DFT (PBEsol) predicts that substitutional ruthenium (RuCo) in cobalt (Co) (Fm3̄m, cubic) has a local magnetic moment on the solute atom of 0.6 Bohr magnetons and a change in total magnetic moment due to the defect of -1.0 Bohr magnetons.